At the PET-MAD-S 1.6 (machine-learned potential) level, Ca₄Ir in I4₁/amd shows a V/N of 34 Å³ per atom.